a-HfO2 with an OH site density of 6.7 sites/nm², reaction O-H* + Hf(MeCp)2Me(OMe) → O-Hf(MeCp)2(OMe)* + CH4 (Hf(MeCp)2Me(OMe) = methoxo(methyl)bis(methylcyclopentadienyl)hafnium) at a full inhibitor layer of ethanol (bound by EtOH + OH* → C2H5O* + H2O; 5.9 per nm²), less one molecule per cell,, at a gas pressure of 10 Pa, in a 1.19 nm² simulation cell; transition-state theory on rev-vdW-DF2//r²SCAN+rVV10 (remark: not checked against measurements; a spectator ligand has slipped on or left its metal; one patch of a glass that a learned potential made; with estimated vibrations); Arrhenius activation energy of the reaction from the adsorbed state (250 °C): 2.49 eV; log10 of the rate constant of the reaction from the adsorbed state in s⁻¹ (250 °C): -13.9; log10 of the reverse rate constant in s⁻¹ (250 °C): -3.9; log10 of the reaction probability per collision (250 °C): -26.0